DFT results

| crystal | symmetry | case | measured | functional | remark | result |
|---|---|---|---|---|---|---|
| bixbyite scandium oxide | - | O vacancy (Vac_O) diffusion, 2+ charge state | - | RPA+ on r2SCAN's orbitals | not checked against measurements | E_m (third-shortest jump, 2.84 Å) 0.61 eV |
| cuprite cuprous oxide | #224 | migration of the Ag interstitial, 1+ charge state | - | r2SCAN | The lowest form's or the saddle's largest moves, in the smaller cell and then in HSE06, add up to over 0.8 Å, so HSE06's value is less sure | E_mig for 3D diffusion 0.20 eV |
| zircon-type ZrSiO4 | - | migration of the Cl interstitial, 1+ charge state | - | r2SCAN | this method missed its lab check | E_m along [0 0 1] 0.32 eV |
| LaAlO3 | - | Ni migration by the interstitial mechanism, rhombohedral, charge +2 | - | RPA+ on HSE06's orbitals | At the highest saddle the closed shell isn't the lowest electronic state; If the spin changes on the way, to 2 unpaired electrons, the barrier in r2SCAN could be as low as 2.36 eV; If the spin changes on the way, to 2 unpaired electrons, the barrier in HSE06 could be as low as 2.08 eV; this method missed its lab check | E_m along [1 2 -1] 3.28 eV |
| fluorite-type calcium fluoride | - | migration of the Cu interstitial, 2+ charge state, unpaired electrons: 1 | - | HSE06 | r2SCAN's value in the smaller cell, where this and the later corrections are taken, differs from the larger cell's by 0.23 eV; this method missed its lab check | barrier to long-range migration in 3D 1.99 eV |
| Pb3Ga3Ge2SbO14 | P321 | Pb migration by the interstitial mechanism, charge: 2, path: the easiest | - | r2SCAN on a learned potential's paths | - | migration barrier 0.33 eV |
| tetragonal strontium titanate | #140 | migration of the H interstitial, 1+ charge state | - | r2SCAN | - | E_mig for 3D diffusion 0.34 eV |
| Al2O3 | C2/m | Cl migration by the vacancy mechanism, θ-phase, on O's site, paired with a vacancy of O, charge +1 | - | r2SCAN | At the highest saddle the closed shell isn't the lowest electronic state | E_m along [0 1 0] 4.58 eV; maximum saddle-point energy of jumps in which the solute moves 3.59 eV; E_m in the (0 0 1) plane (upper bound) 5.32 eV; 3D migration energy E_m (upper bound) 5.49 eV |
| gallium antimonide | - | migration of the La interstitial, 3+ charge state | - | HSE06 | - | barrier to long-range migration in 3D 1.93 eV |
| orthorhombic NTiZr2 | #71 | migration of the N interstitial, path: the easiest | - | r2SCAN on a learned potential's paths | - | migration barrier 1.75 eV |
| zinc-blende boron nitride | - | diffusion of B-site Al via B vacancies, 3- charge state | - | RPA+ on HSE06's orbitals | this method missed its lab check | barrier to long-range migration in 3D 3.39 eV |
| rutile titanium dioxide | #136 | migration of the Zn interstitial, 2+ charge state | - | HSE06 | - | E_m along [0 0 1] 0.08 eV |
| silver | - | diffusion of Ag-site Al via Ag vacancies | Ag (phase not stated): activation energy of diffusion = 160 kJ/mol (for Al, 873 to 1223 K, dilute alloy interdiffusion) | r2SCAN | - | E_mig for 3D diffusion 0.51 eV; maximum saddle-point energy of jumps in which the solute moves 0.50 eV; diffusion activation energy Q 1.31 eV; single-vacancy formation energy 0.86 eV; solute-vacancy binding energy (positive = attractive) 0.07 eV |
| β-gallium oxide | #12 | diffusion of O-site Cl via O vacancies, 1+ charge state | - | r2SCAN | - | E_m along [0 1 0] 3.76 eV; maximum saddle-point energy of jumps in which the solute moves 3.14 eV; E_m in the (0 0 1) plane (upper bound) 4.29 eV; 3D migration energy E_m (upper bound) 4.33 eV |
| pyrochlore Mn2O7Sc2 | - | Sc vacancy (Vac_Sc) diffusion, ion charge: 3, path: the easiest | - | HSE06 on a learned potential's paths | - | migration barrier 1.96 eV |
| gallium phosphide | - | migration of the S interstitial, neutral charge state | - | HSE06 | - | barrier to long-range migration in 3D 0.95 eV |